Computed values

triclinic MgCoSn$_2$V$_3$(PO$_4$)$_6$ (space group P1) was studied in r2SCAN+U, where its energy separation to the next valence band of the same spin equals 0.02 eV and its ΔE to VB top of opposite spin equals 1.21 eV.
Fr2AlTe3O12 (space group R-3m) was studied in r²SCAN, where its 3p orbital population per Al atom (occupied states) equals 0.7, its occupied Al 3p band centre relative to E$_F$ equals -4.34 eV, its 5s orbital population per Te atom (occupied states) equals 0.7, its occupied Te 5s band centre relative to E$_F$ equals -9.94 eV, its 5p orbital population per Te atom (occupied states) equals 1.3 and its occupied Te 5p band centre relative to E$_F$ equals -5.77 eV.
Within r²SCAN, tetragonal LaVON (space group P4/nmm) is found to have a real part of the dielectric function at 633 nm of 1.8 and an absorptive part ε$_2$ of the complex permittivity for 633 nm light of 7.4.
tetragonal barium gold indium antimonide Ba$_2$Au$_3$InSb$_4$ (space group P$\bar{4}$m2) was studied in r2SCAN+rVV10, where its ρλ product along the least favorable axis equals 161 ×10⁻¹⁶ Ω m².
Na4ZnNp3N8 (space group R-3m) was studied in HSE, where its computed band gap equals 1.93 eV.
orthorhombic calcium iron boride CaFeB$_4$ (space group Cmmm) was studied in r²SCAN, where its K$_0$ equals 181 GPa.
Within r²SCAN, tetragonal intermetallic MgTi$_2$Pd$_3$ (space group P4/mmm) is found to have a Ti quadrupolar coupling magnitude of 2.82 MHz and a highest zero-field quadrupole resonance frequency of the Ti nuclei of 0.605 MHz.
Within r2SCAN+rVV10, trigonal Hg(ClO$_4$)$_2$·6H$_2$O (space group P$\bar{3}$m1) is found to have a ΔE(VB1–VB2) of 0.00 eV.